First-principles data

Formula	Space group	Case	Theory	Remark	Result
H_i in a-In-Ga-Zn-O (In:Ga:Zn = 4:2:3)	-	site-averaged	r2SCAN	a learned potential made the glass; not checked against measurements; the RPA puts such levels lower in energy	(+1/-1) CTL below the CBM (hydridic H only at charge -1) -1.17 eV
antipolar orthorhombic (Pbca) HfO2	-	clamped to the polar phase's (111) plane at -2% biaxial strain, in its own lowest orientation	PBEsol	not checked against measurements	energy relative to the polar orthorhombic Pca2_1 film -22.8 meV per formula unit
bare RuO$_2$(110) surface	-	reaction H2 → H* + H*, cell footprint 1.18 nm²	r2SCAN+rVV10	this method missed its lab check on barriers; r2SCAN+rVV10's magnetism here may be an artefact	activation energy from the adsorbed state 0.37 eV; apparent activation energy relative to the separated reactants -0.12 eV
InGaZnO$_4$ in the amorphous phase	-	O atom (bonded to 2 In, 1 Ga and 1 Zn at 2.00 to 2.29 Å), quenched, defect-free, sample ID 2	r2SCAN	such values missed their lab check; a learned potential made the glass	¹⁷O QCC (C_Q) 2.31 MHz; η$_Q$ 0.44
thermal-mode ALD of Al3Ta, step 1 Ta(CH3O)5, step 2 AlCl3, step 3 H2, on the Al-terminated Al3Ta(110) growth surface	-	doses: 10 Pa for 2 s then 100 Pa for 10 s then 100 Pa for 10 s, with 5 s purges	a mean-field microkinetic model on r2SCAN+rVV10//rev-vdW-DF2 (worse than guessing on published processes)	this model missed its lab check; the model has no sink for the precursor's carbon, so any that stays limits growth; saturation is unsure, as dense layers rebuild the surface; no growth of Al3Ta, with solid Al2O3 favoured; that may be false, as this functional puts deposition too far uphill	net growth per cycle of aluminum at a deposition temperature of 400 °C 0.00 atoms/nm²; net growth per cycle of tantalum at a deposition temperature of 400 °C 0.0094 atoms/nm²
the gas-phase dissociative ionization e⁻ + AcOtBu → CH3C(O)OC(CH3)2 + CH3⁺ + 2 e⁻	-	parent molecule: tert-butyl acetate	B2GP-PLYP-D3(BJ)//ωB97X-D3(BJ)	this method's mean absolute error is over its lab check's limit	thermochemical threshold at 0 K 13.41 eV
the gas-phase reaction AsCl2(NCO) → AsCl2 + NCO	-	-	ωB97M(2)//PBE0-D3(BJ)	not checked against measurements	DH_298 (bond dissociation enthalpy) 322.7 kJ mol⁻¹
transition state of the gas-phase oxidative addition Ir(MeCp) + H2O → IrH(MeCp)(OH)	-	on the triplet potential energy surface	ωB97X-D3(BJ)	-	imaginary-mode wavenumber (magnitude) 1299 cm^-1; overall charge on the first reactant's atoms by Hirshfeld (stockholder) partitioning 0.04 e; fragment spin population of reactant 1 1.72
CHOH adsorbed on Mo(110) precovered with 2.7 CH2CHCH2 per nm²	-	1.12 nm² cell	rev-vdW-DF2	an adsorbed state may be short-lived	q$_{ads}$ (Bader) -0.82 e; adsorption-induced work function change -0.08 eV; highest harmonic wavenumber of the adsorbate 3547 cm^-1
amorphous Si3N4 with 4.3 NH2 and 4.3 NH per nm²	-	reaction N-H* + Hf(NEtMe)4 → N-Hf(NEtMe)3* + HNEtMe (Hf(NEtMe)4 = tetrakis(ethylmethylamido)hafnium) at a full inhibitor layer of acetylacetone (enol) (bound by Hacac + NH2* → C5H7O2* + NH3; 3.4 per nm²), less one molecule per cell,, 1.16 nm² cell, gas at 10 Pa	transition-state theory on ωB97M-V//r2SCAN+rVV10	not checked against measurements; crowded by its periodic images; from a constrained structure, not a true saddle; its edge-sharing tetrahedra may be unusually reactive; one patch of a glass that a learned potential made; the slab has a lower form; with estimated vibrations	log10(r$_{net}$ / s⁻¹) per site at 150 °C, competing reactions neglected -20.4; log10(r$_{net}$ / s⁻¹) per site at 250 °C, competing reactions neglected -17.4; log10(r$_{net}$ / s⁻¹) per site at 350 °C, competing reactions neglected -15.3
OH-terminated wurtzite ZnO(0001) with a bridging hydroxyl density of 5.6 nm⁻²	-	aniline adsorbed, cell footprint 1.08 nm²	transition-state theory on r2SCAN+rVV10	not checked against measurements; includes a rearrangement of the surface; the polar slab has an unscreened field	Arrhenius activation energy of molecular desorption at 250 °C 1.58 eV; lg(A/s⁻¹) for desorption of the undissociated molecule, T = 250 °C 18.4; log10 of the rate coefficient for molecular desorption in s⁻¹ at 150 °C -0.5; log10 of the rate coefficient for molecular desorption in s⁻¹ at 250 °C 3.2; log10 of the rate coefficient for molecular desorption in s⁻¹ at 350 °C 5.6; log10 of the rate coefficient for molecular desorption in s⁻¹ at 450 °C 7.3
monoclinic zirconium oxide	P2$_1$/c, no. 14	Va$_{O}$-H$_{i}$ associate, charge -2, spin 1/2, on the O site with 4 Zr at a mean 2.21 Å, about C1 symmetry, nucleus: O with 4 Zr at 2.10 to 2.31 Å and 1 H at 2.27 Å, 4.05 Å from the atom with the most spin	HSE06	-	oxygen-17 hyperfine interaction tensor eigenvalue closest to zero -0.22 MHz; ¹⁷O HFC principal value A$_{ii}$ (second largest in magnitude) -0.42 MHz; ¹⁷O A-tensor eigenvalue of largest magnitude -7.33 MHz; core-polarization contribution to the ¹⁷O isotropic hyperfine coupling constant 0.92 MHz
c-silicon	-	C$_{i}$-O$_{i}$ associate, charge +1, spin 1/2, about Cs symmetry, nucleus: Si with 4 Si at 2.32 to 2.36 Å, 3.42 Å from the atom with the most spin, mean of 2 alike	PBEsol on HSE06 geometries	sensitive to the k-mesh; rough, as it's sensitive to the k-mesh; the isotropic part lacks core polarization	Si-29 contact hyperfine constant -11.7 MHz; ²⁹Si anisotropic HFCC A$_{aniso}$ (A∥ = A$_{iso}$ + 2A_aniso) -3.65 MHz
amorphous Al2O3 with 7.2 OH per nm²	-	reaction O-H* + Hf(NMe2)4 → O-Hf(NMe2)3* + HNMe2 (Hf(NMe2)4 = tetrakis(dimethylamido)hafnium) at a full inhibitor layer of butylphosphonic acid (bound by BuPO3H2 + OH* → PC4H10O3* + H2O; 5.4 per nm²), less one molecule per cell,, 1.11 nm² cell, gas at 10 Pa	transition-state theory on optB88-vdW//r2SCAN+rVV10	not checked against measurements; from a constrained structure, not a true saddle; one patch of a glass that a learned potential made; the final products' energy is unknown; the reference layer relaxed to a lower form; the slab has a lower form; with estimated vibrations	log10(r$_{net}$ / s⁻¹) per site at 150 °C, competing reactions neglected -65.6; log10(r$_{net}$ / s⁻¹) per site at 250 °C, competing reactions neglected -54.1; log10(r$_{net}$ / s⁻¹) per site at 350 °C, competing reactions neglected -46.3
wurtzite-structure Ga$_{0.75}$Sc$_{0.25}$N with 12.5% of its cation sites occupied by Y	-	zero stress, one Ga$_{30}$Sc$_{12}$Y$_6$N$_{48}$ special quasirandom structure (SQS)	HSE06	not checked against measurements	static dielectric constant perpendicular to c at fixed strain 10.74; static relative permittivity ε$_r$ along c at constant strain 14.53
hexagonal gallium(III) nitride	-	K$_{Ga}$ defect, defects of charge -2 at 1 × 10²⁰ cm⁻³, no scattering by free electrons or holes	HSE06 (partly with r2SCAN force constants) + T-matrix and Boltzmann transport	the same calculation in r2SCAN missed its lab check on dopants that give free carriers; the defect's scattering is probably a little low	mean inverse phonon lifetime at 1 THz from defect-induced force-constant changes alone 0.32 ns⁻¹; mean inverse phonon lifetime at 1.5 THz from defect-induced force-constant changes alone 2.0 ns⁻¹; mean inverse phonon lifetime at 2 THz from defect-induced force-constant changes alone 13 ns⁻¹; mean inverse phonon lifetime at 3 THz from defect-induced force-constant changes alone 190 ns⁻¹; mean inverse phonon lifetime at 4 THz from defect-induced force-constant changes alone 77 ns⁻¹; mean inverse phonon lifetime at 6 THz from defect-induced force-constant changes alone 70 ns⁻¹